Calculated properties

O8 Tc2 V1 (C2/m, no. 12) by r2SCAN+rVV10 -> electron effective mass parallel to the layers 0.76 m_e, electron DOS effective mass 2.0 m_e, N_C (300 K) 7.1e+19 per cm³, splitting between the lowest CB and the next like-spin CB 0.08 eV, valence-band hole effective mass 1.1 m_e, effective mass of holes within the layers 0.74 m_e
Mg2HfTiN4 (P2/m) by r2SCAN -> B/G 1.32, longitudinal elastic wave velocity (v_l) 7.95 km s⁻¹, transverse speed of sound 4.88 km s⁻¹, mean sound speed 5.39 km s⁻¹, Debye temperature 733 K, theoretical minimum κ_L 2.1 W m-1 K-1
Na4 O10 Pa3 (I4/mmm, no. 139) by r2SCAN -> theoretical VBM–CBM gap 0.00 eV
CsAcF4 (P4/mmm) by r2SCAN -> pressure coefficient of the band gap dE_g/dP 110 meV/GPa, theoretical band-gap deformation potential dE_g/d ln V -5.53 eV, theoretical volume deformation potential of the minimum direct band gap -4.57 eV, inverse volume compressibility 50.3 GPa